compound & space group & case & method & remark & result \\
\hline
Sc$_{2}$InGaSiO$_{8}$ & #8 & - & PBEsol & - & conduction-band effective mass 0.47 m0 \\
L12 TiZn3 & Pm-3m & -1% uniaxial strain along [110] & LDA & - & density of states within about 0.2 eV of the Fermi energy 0.739 states/eV per atom; average Fermi velocity 3.567 10⁵ m/s; E$_{strain}$ 0.406 meV per atom; stress along the uniaxial loading direction (positive for tension) -0.923 GPa \\
FePdAgIn & #216 & at 4 GPa & PBE & - & volume per atom 16.3 A^3/atom \\
Fe$_{3}$Co$_{2}$Ni & #123 & - & MEAM (force field) & - & single-crystal elastic constant C44 140.0 GPa \\
YSc$_{3}$Al$_{2}$N$_{6}$ & #5 & -2% biaxial strain in the (001) plane & PBEsol & doubtful & conduction-band effective mass 0.29 m0 \\
CdZn$_{3}$Te$_{4}$ & #38 & - & PBEsol & - & volume per atom 29.5 A^3/atom \\
PbAl$_{2}$ZrO$_{6}$ & #155 & - & LDA & - & E$_{f}$ -3.00 eV/atom \\
Mg$_{2}$Cd$_{3}$STe$_{4}$ & #8 & - & PBE & doubtful & hole effective mass (harmonic mean over directions) 0.285 m0 \\